crystal	symmetry	theory	result
Li₅SbSe	P6₃/mmc	r²SCAN	density 2.90 g/cm³; energy above competing phases 33 meV/atom; cohesive energy 2.86 eV/atom
Li₈Mn₃Ge₄O₁₅	P1	r2SCAN+U	density 3.72 g/cm³
Mg₃MoN₄	C2	r²SCAN	density 4.52 g/cm³; energy above competing phases 90 meV/atom; cohesive energy 4.65 eV/atom
Ca₅VP₄	Pmc2₁	r²SCAN	density 2.70 g/cm³; energy above competing phases 54 meV/atom; cohesive energy 4.08 eV/atom; states at Fermi level 0.12 per eV per atom
ThFeAsN	P4/nmm	r²SCAN	density 8.63 g/cm³; energy above competing phases -95 meV/atom; cohesive energy 5.82 eV/atom
ZnZrO₃	Pc	r²SCAN	density 5.83 g/cm³; energy above competing phases 28 meV/atom; cohesive energy 6.01 eV/atom
ZrNbAl	P4/nmm	r²SCAN	density 6.03 g/cm³; energy above competing phases 128 meV/atom; cohesive energy 5.50 eV/atom; states at Fermi level 0.64 per eV per atom
Bi2PdHfSe6	P3	r2SCAN+rVV10	density 7.30 g/cm³; energy above competing phases 60 meV/atom; cohesive energy 3.94 eV/atom; states at Fermi level 0.19 per eV per atom